Computed values

HSE06 ΔSCF on r2SCAN+rVV10 geometries run on amorphous SiO₂ after drying, with 1.4 free OH/nm² and exposed, strained Si centers, C atom (bonded to 3 H and C) of intact adsorbed butanal, surface coverage 0.69 nm⁻² (remark: its lab check passed, but had no case like this; one small patch, and a learned potential made the glass; the surface is metastable, as it has a lower form; at best metastable, as a reacted form is lower) finished: BE(C 1s) relative to E_vac of the surface prior to adsorption (single-line experimental calibration) = 291.17 eV